Calculated properties

| crystal | case | functional | remark | effective piezoelectric coefficient d33,f of a clamped film along the film normal [pm/V] |
|---|---|---|---|---|
| Ca-substituted wurtzite ZnO (8.33% cation-site substitution) | (0001) monodomain film, in-plane biaxial strain +2%, a single quasi-random Zn₄₄Ca₄O₄₈ configuration | GGA-PBEsol | the same calculation in r2SCAN+rVV10 missed its lab check | 11.70 |